Simulation summary

r2SCAN+rVV10 on rescaled r2SCAN geometries run on tetragonal TiAl₃ (I4/mmm), I trapped at a vacancy of Al, the lowest of the inequivalent Al sites (remark: not checked against measurements; the lowest interstitial has a host atom off its site, which may take a high barrier to reach; a lower, broken-up form of the interstitial isn't counted; includes the vacancy's move to another kind of site) finished: log₁₀ c_v for 50% I trapping at 100 °C (c_v in vacancies per host atom) = -75.2, log₁₀ c_v for 50% I trapping at 400 °C (c_v in vacancies per host atom) = -41.8, log₁₀ c_v for 50% I trapping at 800 °C (c_v in vacancies per host atom) = -26.3